Calculated properties

formula  symmetry  theory  result
Ba2 Br8 Pu1 Rb1  Pmmm  r2SCAN+rVV10  effective mass of electrons 38.00 mₑ
BiFe(SeO3)3  P212121  r2SCAN+U  formation energy -1.17 eV per atom